{"compound": "MgZrSnO4", "space_group": "Pc", "method": "r2SCAN+rVV10", "net spin moment [μB per atom]": 0.0}
{"compound": "orthorhombic LuFeAl₂", "space_group": "#63", "method": "DFT-r2SCAN", "net spin moment [μB per atom]": 0.5}
{"compound": "hexagonal Lu₂Co₃Ru", "space_group": "#194", "method": "DFT-r2SCAN", "net spin moment [μB per atom]": 0.7}
{"compound": "triclinic TiMn₃Si₈B₄₈", "space_group": "#1", "method": "DFT-r2SCAN", "net spin moment [μB per atom]": 0.0}
{"compound": "triclinic Ge₂WO₅", "space_group": "#1", "method": "DFT-r2SCAN", "net spin moment [μB per atom]": 0.0}
{"compound": "GdBiO3", "space_group": "P63/mmc", "method": "DFT-r2SCAN", "net spin moment [μB per atom]": 0.0}
{"compound": "tetragonal Sr₂Y₂CP₂", "space_group": "#129", "method": "DFT-r2SCAN", "remark": "the magnetic order is undecided", "net spin moment [μB per atom]": 0.0}
{"compound": "monoclinic Zn₂BeO₃", "space_group": "#4", "method": "DFT-r2SCAN", "net spin moment [μB per atom]": 0.0}
{"compound": "TaRhZn", "space_group": "P4/mmm", "method": "DFT-r2SCAN", "net spin moment [μB per atom]": 0.0}
{"compound": "tetragonal RaAcGe₃", "space_group": "#122", "method": "DFT-HSE06", "net spin moment [μB per atom]": 0.0}
{"compound": "CoSc2VN4", "space_group": "P-1", "method": "DFT-HSE06", "remark": "the magnetic order is undecided", "net spin moment [μB per atom]": 0.0}
{"compound": "orthorhombic Sc₆V₆C₂NH", "space_group": "#46", "method": "DFT-r2SCAN", "remark": "the magnetic order is undecided", "net spin moment [μB per atom]": 0.0}
{"compound": "monoclinic AgZrO₃", "space_group": "#14", "method": "DFT-r2SCAN", "net spin moment [μB per atom]": 0.0}
{"compound": "monoclinic LaVF₇", "space_group": "#4", "method": "r2SCAN+U+rVV10", "remark": "the magnetic order is undecided", "net spin moment [μB per atom]": 0.1}
{"compound": "cubic InGeO", "space_group": "#225", "method": "DFT-r2SCAN", "net spin moment [μB per atom]": 0.0}
{"compound": "cubic FrRaHgSb", "space_group": "#216", "method": "DFT-r2SCAN", "net spin moment [μB per atom]": 0.0}
{"compound": "monoclinic KLiHgGe", "space_group": "#11", "method": "DFT-r2SCAN", "net spin moment [μB per atom]": 0.0}
{"compound": "monoclinic Be₄Ni₃Al₅O₁₆", "space_group": "#12", "method": "DFT-HSE06", "net spin moment [μB per atom]": 0.0}
{"compound": "Ta3V", "space_group": "Pmm2", "method": "DFT-r2SCAN", "net spin moment [μB per atom]": 0.0}
{"compound": "cubic Ba₂NbMoO₆", "space_group": "#221", "method": "DFT-r2SCAN", "net spin moment [μB per atom]": 0.0}
{"compound": "triclinic GdZrO₄", "space_group": "#2", "method": "DFT-r2SCAN", "remark": "the magnetic order is undecided", "net spin moment [μB per atom]": 0.1}
{"compound": "orthorhombic CrTi₂N₃", "space_group": "#71", "method": "DFT-r2SCAN", "remark": "the magnetic order is undecided", "net spin moment [μB per atom]": 0.3}
{"compound": "tetragonal CaMn₃O₄", "space_group": "#121", "method": "DFT-r2SCAN", "net spin moment [μB per atom]": 0.0}
{"compound": "rhombohedral Sr₂Pt₃O₈", "space_group": "#166", "method": "r2SCANh", "net spin moment [μB per atom]": 0.0}
{"compound": "Cs5GeO3(NH)(NH2)", "space_group": "P1", "method": "DFT-r2SCAN", "net spin moment [μB per atom]": 0.0}
{"compound": "L12 FeNi₃", "method": "DFT-r2SCAN", "net spin moment [μB per atom]": 1.3, "experimental value": "saturation moment per atom 1.2 μB (Cu3Au type, 0 K, ordered state)"}
{"compound": "hexagonal Ga₃C", "space_group": "#191", "method": "DFT-r2SCAN", "net spin moment [μB per atom]": 0.0}
{"compound": "monoclinic ordered Ba₀.₃₇₅Sr₀.₆₂₅Si₂", "space_group": "#6", "method": "DFT-r2SCAN", "net spin moment [μB per atom]": 0.0}
{"compound": "orthorhombic trinickel diarsenide", "space_group": "#63", "method": "r2SCAN+rVV10", "net spin moment [μB per atom]": 0.0}
{"compound": "tetragonal Mn₉Pd₉C₂", "space_group": "#84", "method": "DFT-r2SCAN", "net spin moment [μB per atom]": 0.0}
{"compound": "orthorhombic PdGa₂Se₄", "space_group": "#58", "method": "r2SCAN+rVV10", "net spin moment [μB per atom]": 0.0}
{"compound": "monoclinic Ni₉Cu₃Ge₁₀Si₂", "space_group": "#6", "method": "r2SCAN+rVV10", "net spin moment [μB per atom]": 0.0}